We ran RPBE + defect scattering theory on an added C atom in CoSi2 (Fm-3m) (having taken the site of one Co, which it pushed off) (remark: not checked against measurements; less reliable, as a host atom has left its site; another form may be the real one; probably only metastable against splitting into two defects) and found that its residual resistivity in the dilute limit is 20.8 μΩ cm per at.%.
We ran r2SCAN + defect scattering theory on an added Si atom in nickel monosilicide (Pnma, No. 62) (on a Ni site, having kicked out the Ni atom) (remark: not checked against measurements; less reliable, as a host atom has left its site) and found that its residual resistivity in the dilute limit (averaged over directions) is 28.6 μΩ cm per at.%, its residual resistivity in the dilute limit (along a) is 20.8 μΩ cm per at.%, its residual resistivity in the dilute limit (along b) is 27.4 μΩ cm per at.% and its residual resistivity in the dilute limit (along c) is 37.7 μΩ cm per at.%.
We ran LAK + defect scattering theory on P on Si's site near Si on Ni's site in dinickel silicide (Pnma, No. 62) (replacing one 4c Ni atom whose nearest neighbor is Si at 2.32 Å) (remark: not checked against measurements) and found that its residual resistivity in the dilute limit (averaged over directions) is 29.3 μΩ cm per at.%.
We ran LAK + defect scattering theory on a pair made of a nitrogen interstitial and a vacancy on the zirconium sublattice in zirconium trialuminide (I4/mmm, No. 139) (tetragonal D0₂₃ phase, Pearson symbol tI16) (remark: not checked against measurements; another form has nearly the same energy) and found that its residual resistivity in the dilute limit (averaged over directions) is 46.7 μΩ cm per at.%.
When interstitial N next to a vacancy of Lu in Al2Lu (Fd-3m) is calculated with PBEsol + defect scattering theory (remark: not checked against measurements), the residual resistivity in the dilute limit is 48.4 μΩ cm per at.%.
We ran PBEsol + defect scattering theory on a pair made of a carbon interstitial and a vacancy on the aluminum sublattice in Al<sub>3</sub>Lu (Pm-3m, No. 221) (remark: not checked against measurements) and found that its residual resistivity in the dilute limit is 17.8 μΩ cm per at.%.
When interstitial N next to a vacancy of Li in LiAl (Fd-3m) (in a hole beside the vacant site) is calculated with r2SCAN + defect scattering theory (remark: not checked against measurements; less reliable, as a host atom has left its site), the residual resistivity in the dilute limit is 64.1 μΩ cm per at.%.
We ran RPBE + defect scattering theory on a chlorine interstitial in purple gold (Fm-3m, No. 225) (after kicking one gold atom out of its site) (remark: not checked against measurements; less reliable, as a host atom has left its site; spin-orbit coupling would change it) and found that its residual resistivity in the dilute limit is 18.9 μΩ cm per at.%.
When an added Mo atom in trimolybdenum silicide (Pm-3n, No. 223) (on a Si site, having kicked out the Si atom) is calculated with RPBE + defect scattering theory (remark: not checked against measurements; less reliable, as a host atom has left its site), the residual resistivity in the dilute limit is 49.5 μΩ cm per at.%.
When interstitial N next to a vacancy of Y in Al2Y (Fd-3m) is calculated with RPBE + defect scattering theory (remark: not checked against measurements), the residual resistivity in the dilute limit is 60.6 μΩ cm per at.%.
When interstitial N next to a vacancy of Nb in Al3Nb (I4/mmm) (D022 structure) is calculated with RPBE + defect scattering theory (remark: not checked against measurements; only the initial slope, as a whole at.% may add far less), the residual resistivity in the dilute limit (averaged over directions) is 138 μΩ cm per at.%.
We ran RPBE + defect scattering theory on Cl at a vacancy of Si near Si on Ni's site in nickel disilicide (Fm-3m, No. 225) (remark: not checked against measurements; the real crystal may never be dilute in its defects) and found that its residual resistivity in the dilute limit is 32.7 μΩ cm per at.%.
When an added Ti atom in titanium monosilicide (Pnma, No. 62) (on a Si site, having kicked out the Si atom) is calculated with PBEsol + defect scattering theory (remark: not checked against measurements; only the initial slope, as a whole at.% may add far less; less reliable, as a host atom has left its site; it's magnetic in only some functionals), the residual resistivity in the dilute limit (averaged over directions) is 113 μΩ cm per at.%.
We ran PBEsol + defect scattering theory on a pair made of an oxygen interstitial and a vacancy on the scandium sublattice in Al<sub>2</sub>Sc (Fd-3m, No. 227) (remark: not checked against measurements) and found that its residual resistivity in the dilute limit is 45.7 μΩ cm per at.%.
When an added Hf atom in HfSi (Pnma) (having taken the site of one Si, which it pushed off) is calculated with RPBE + defect scattering theory (remark: not checked against measurements; only the initial slope, as a whole at.% may add far less; less reliable, as a host atom has left its site; spin-orbit coupling would change it), the residual resistivity in the dilute limit (averaged over directions) is 125 μΩ cm per at.%.
We ran r2SCAN + defect scattering theory on off-center Cl on the Y site in yttrium monosilicide (Cmcm, No. 63) (remark: not checked against measurements) and found that its residual resistivity in the dilute limit (averaged over directions) is 89.9 μΩ cm per at.%, its residual resistivity in the dilute limit (along a) is 162 μΩ cm per at.%, its residual resistivity in the dilute limit (along b) is 87.7 μΩ cm per at.% and its residual resistivity in the dilute limit (along c) is 20.2 μΩ cm per at.%.
We ran r2SCAN + defect scattering theory on a pair made of a carbon interstitial and a vacancy on the rhenium sublattice in Al<sub>6</sub>Re (Cmcm, No. 63) (remark: not checked against measurements; only the initial slope, as a whole at.% may add far less; a host atom left its site as it relaxed; may depend on the cell's size) and found that its residual resistivity in the dilute limit (averaged over directions) is 180 μΩ cm per at.%, its residual resistivity in the dilute limit (along a) is 286 μΩ cm per at.%, its residual resistivity in the dilute limit (along b) is 124 μΩ cm per at.% and its residual resistivity in the dilute limit (along c) is 130 μΩ cm per at.%.
We ran RPBE + defect scattering theory on a pair made of an oxygen interstitial and a vacancy on the copper sublattice in Cu<sub>3</sub>Al (Pmmn, No. 59) (Cu vacancy at Wyckoff 2b, a < b) (remark: not checked against measurements) and found that its residual resistivity in the dilute limit (averaged over directions) is 11.9 μΩ cm per at.%.
When a pair made of an oxygen interstitial and a vacancy on the scandium sublattice in ScAl (Pm-3m, No. 221) is calculated with RPBE + defect scattering theory (remark: not checked against measurements; may not be converged with the cell's size), the residual resistivity in the dilute limit is 21.6 μΩ cm per at.%.
When interstitial N next to a vacancy of Ti in Ti5Si3 (P63/mcm) (vacancy on the 6g Ti site, in a hole beside the vacant site) is calculated with LAK + defect scattering theory (remark: not checked against measurements; only the initial slope, as a whole at.% may add far less; probably only metastable against splitting into two defects), the residual resistivity in the dilute limit (averaged over directions) is 89.0 μΩ cm per at.%.
We ran r2SCAN + defect scattering theory on the defect formed when C substituted on the Ir site rearranges in Al<sub>3</sub>Ir (P6<sub>3</sub>/mmc, No. 194) (remark: not checked against measurements; the lattice has imaginary phonons in one or more functionals; may not be converged with the cell's size; a host atom left its site as it relaxed; may depend on the cell's size) and found that its residual resistivity in the dilute limit (averaged over directions) is 104 μΩ cm per at.%, its residual resistivity in the dilute limit (along a) is 95.0 μΩ cm per at.% and its residual resistivity in the dilute limit (along c) is 122 μΩ cm per at.%.
We ran RPBE + defect scattering theory on a pair made of a nitrogen interstitial and a vacancy on the aluminum sublattice in Al<sub>3</sub>Ni (Pnma, No. 62) (V_Al on the 4c site) (remark: not checked against measurements; a host atom left its site as it relaxed) and found that its residual resistivity in the dilute limit (averaged over directions) is 45.2 μΩ cm per at.%.
When a pair made of a carbon interstitial and a vacancy on the titanium sublattice in titanium trialuminide (I4/mmm, No. 139) (D0_22 structure) is calculated with RPBE + defect scattering theory (remark: not checked against measurements; probably only metastable against splitting into two defects), the residual resistivity in the dilute limit (averaged over directions) is 35.4 μΩ cm per at.%.
When a pair made of a carbon interstitial and a vacancy on the ruthenium sublattice in Ru<sub>2</sub>Si (Pnma, No. 62) (vacancy on the 4c Ru site whose nearest neighbor is Si at 2.44 Å, in a hole beside the vacant site) is calculated with LAK + defect scattering theory (remark: not checked against measurements; only metastable, as the same atoms are lower as a pair), the residual resistivity in the dilute limit (averaged over directions) is 63.7 μΩ cm per at.%.